Computed values

Task: estimate the HISS result for tungsten replacing molybdenum in V₅MoFe₂ in I4/mmm (substituted fraction x = 1/4).
Answer: DOS near E_F (about ±0.4 eV) 0.388 states/eV per atom

Task: estimate the optPBE-vdW result for Li2IrBr5Cl in P1.
Answer: DOS near E_F (about ±0.4 eV) 0.704 states/eV per atom and E_mix (ref. Li₂IrCl₆ and Li₂IrBr₆, both R3̄) 0.860 meV per atom

Task: estimate the r²SCAN+rVV10 result for a neutral vacancy on the copper sublattice in ScCuB in Cmcm (supercell of 30 atoms).
Answer: DOS near E_F (about ±0.4 eV) 0.366 states/eV per atom

Task: estimate the r²SCAN result for a neutral native gallium interstitial in Mg₂HfGa₅ in P1̄ (supercell of 32 atoms) (remark: doubtful).
Answer: DOS near E_F (about ±0.4 eV) 0.317 states/eV per atom

Q: What does HSE06 give for Sn substituting for Al (site 2 of 5) in RuPt2Ni2Al5 in P4mm (10% Sn)?
A: The DOS near E_F (about ±0.4 eV) is 0.270 states/eV per atom.

Q: What does HSE03 give for a neutral tin antisite on the calcium site (site 1 of 4) in Ca₇Sn₂GeN₂ in Cmmm (supercell of 24 atoms)?
A: The DOS near E_F (about ±0.4 eV) is 0.162 states/eV per atom.

Q: What does vdW-DF3-opt1 give for a neutral vacancy on the indium sublattice in Ba₂Pd₃In in R3̄m (supercell of 24 atoms)?
A: The DOS near E_F (about ±0.4 eV) is 0.480 states/eV per atom.

Task: estimate the HSE06 result for copper replacing palladium (11-fold site) in Pd₂P in P31m (substituted fraction x = 1/18).
Answer: DOS near E_F (about ±0.4 eV) 0.375 states/eV per atom